According to LAK on r²SCAN geometries, a Ga atom (bonded to 4 O; to 5 O without the defect; 2.60 Å from the defect) at an O vacancy holding one H (charge -1; as H on metal; the missing O was bonded to 1 In, 2 Ga and 1 Zn; nearest metals Zn at 1.6 Å, In at 2.0 Å, Ga at 2.3 Å, In at 3.2 Å and Ga at 3.4 Å) in low-density amorphous structure of InGaZnO<sub>4</sub> at 5.24 grams per cubic centimetre (remark: such values missed their lab check; a learned potential made the glass; it may ionize in a larger cell; metals trap two of the electrons, and in HSE06 such forms are almost never as stable as charge +1; the sign means little, as η is near 1) has a nuclear quadrupole coupling constant C_Q of ⁷¹Ga of -20.7 MHz.